Simulation summary

| compound | system | theory | remark | log10 of the site-normalised net rate (s⁻¹) at 150 °C, parallel reactions not considered | log10 of the site-normalised net rate (s⁻¹) at 250 °C, parallel reactions not considered | log10 of the site-normalised net rate (s⁻¹) at 350 °C, parallel reactions not considered | log10 of the site-normalised net rate (s⁻¹) at 450 °C, parallel reactions not considered |
|---|---|---|---|---|---|---|---|
| α-cristobalite SiO2(101) with 4.9 Si-H per nm² | reaction Si-H* + Ru(PhEt)(Et-chd) → Si-Ru(Et-chd)(PhEt·H)* (Ru(PhEt)(Et-chd) = (1-ethyl-1,4-cyclohexadiene)(ethylbenzene)ruthenium), 1.63 nm² cell, gas at 10 Pa | transition-state theory on ωB97M-V//r2SCAN+rVV10 | r2SCAN+rVV10 missed its lab check on sticking probabilities; a lower path may exist; the path runs on past a lower product; the product can fall back, so it assumes a further step that takes 1 s; with estimated vibrations | -18.3 | -17.4 | -16.8 | -16.3 |